Task: estimate the r2SCAN result for a (111) slab of cubic PdCu$_3$Al$_8$ (space group Pm-3m).
Answer: surface energy 1.39 J/m²

Q: What does r2SCAN give for a (112) slab of orthorhombic BeSiAsP (space group Pmm2)?
A: The surface energy is 1.08 J/m².

Q: What does r2SCAN give for a (101) slab of tetragonal V$_3$AlH (space group P4$_2$/mnm)?
A: The surface energy is 2.17 J/m².

Task: estimate the r2SCAN result for a (100) slab of cobalt triantimonide skutterudite (NM calculation).
Answer: surface energy 0.89 J/m²

Task: estimate the r2SCAN result for a (110) slab of tetragonal Ag$_3$In$_8$Ga (space group P422).
Answer: surface energy 0.48 J/m²

Task: estimate the r²SCAN+rVV10 result for a (211) slab of tetragonal SiSF$_8$ (space group P-4).
Answer: surface energy 0.08 J/m²

Task: estimate the r2SCAN result for a (011) slab of monoclinic Sr$_2$CdIrO$_6$ (space group P2$_1$/c).
Answer: surface energy 1.02 J/m²

Task: estimate the r2SCAN result for the (110) surface of Pb2Te7O16 (space group C2).
Answer: surface energy 0.20 J/m²

Q: What does r2SCAN give for a (109) slab of tetragonal Ta$_9$Ir$_8$AuGa$_2$Ge$_7$ (space group I-4m2) (remark: may be polar)?
A: The surface energy is 2.18 J/m².

Task: estimate the r2SCAN result for the (101) surface of AgCd2AlS4 (space group I-42m) (remark: may be polar).
Answer: surface energy 0.69 J/m²

Task: estimate the r2SCAN result for a (0001) slab of rhombohedral As$_2$Te$_2$O$_9$ (space group R-3c) (remark: may be polar).
Answer: surface energy 1.43 J/m²

Q: What does r2SCAN give for the (11-2) surface of BaLaY3Si3O13 (space group P21) (remark: perhaps lowered by a distortion)?
A: The surface energy is 1.23 J/m².